1. ZrTaC [P21/m]: DFT (r2SCAN) mean bond length between the Zr site and its 3 nearest neighbours 2.308 Å